Formula & System & Theory & Remark & Excess energy per surface area (mean of both faces, relative to the crystal) [J/m²] & Energy relative to the bulk monoclinic (P21/c) phase [meV per cation] & Magnitude of the difference between its faces' vacuum levels [eV] \\
\hline
unsupported 2-cation-layer (100) slab cleaved from ferroelectric o-HfO$_2$ (Pca21) & polarization axis c, lattice free to relax in plane, areas based on the as-cleaved geometry, adsorbate-free & HSE06 on r2SCAN+rVV10 geometries & not checked against measurements; the film left that phase as it relaxed, and what it became depends on the search & 0.701 & 625.4 & 0.00 \\